First-principles data

Cd6Te5Se (space group Cm, monoclinic)
functional: SCAN+rVV10
remark: doubtful: it includes the strain energy of another functional's geometry
ΔH_mix relative to CdSe (R3m) and CdTe (R3m): 8.193 meV per atom